Crystal, Space group, System, Functional, Remark, Energy of substitution [eV]
Zr5In, P-62m, "Mo substituting for Zr (next to 2 In and 10 Zr), 1 in 30", mBEEF, doubtful: it includes the strain energy of another functional's geometry, 0.92